DFT results

Within ωB97M-V//ωB97X-D3(BJ), gaseous OsOCl3 (name: trichlorooxoosmium) is found to have an Os 5d AO contribution to the excess-electron MO (optimized anion) of 67 %, a Cl 3p AO contribution to the excess-electron MO (optimized anion) of 25 %, an O 2p AO contribution to the excess-electron MO (optimized anion) of 6 % and a r_rms of the extra electron's orbital in the relaxed anion of 1.6 Å. Within ωB97M-V//ωB97X-D3(BJ), gaseous OsBr3 (name: osmium tribromide) is found to have an Os 5d AO contribution to the excess-electron MO (optimized anion) of 82 %, an Os 6s AO contribution to the excess-electron MO (optimized anion) of 17 % and a r_rms of the extra electron's orbital in the relaxed anion of 1.3 Å. Within ωB97M-V//ωB97X-D3(BJ), gaseous OsCp (name: (cyclopentadienyl)osmium) (remark: a ground state's spin is unsure) is found to have an Os 5d AO contribution to the excess-electron MO (optimized anion) of 59 %, a C 2p AO contribution to the excess-electron MO (optimized anion) of 29 %, a fraction of the excess-electron orbital not spanned by the occupied free-atom shells at the anion equilibrium geometry of 12 % and a r_rms of the extra electron's orbital in the relaxed anion of 1.9 Å.